DFT results

Formula	Symmetry	Functional	TC^MFA (total-energy mapping) [K]
FOV	P41212, #92	r2SCAN+U fit to orders, mean field	225
F6NbV	P-1, #2	r2SCAN+U fit to orders, mean field	70